{"compound": "KGeSiH", "space_group": "P21/m", "method": "r²SCAN", "formation energy from the elements [eV atom⁻¹]": -0.2}